First-principles data

LiAlAs2O7 in C2; GW (G₀W₀@PBE); calculated minimum vertical band gap: 5.744 eV
WMo2 in C2/m, sheared by +5.4% between the [010] and [001] axes; PET-MAD-S 1.6 (machine-learned potential); energy relative to the unstrained structure: 15.26 meV atom⁻¹; shearing stress: 5.728 GPa